First-principles data

Calculations on an InPSb (Sb content 18.75%)/ZnSeTe (Te content 93.75%) heterostructure, coherently strained to (110)-oriented GaSb with HSE06 with spin–orbit coupling yield a hole barrier from the first layer into the second of 0.111 eV, a computed first layer's gap of 0.564 eV and a computed second layer's gap of 1.829 eV.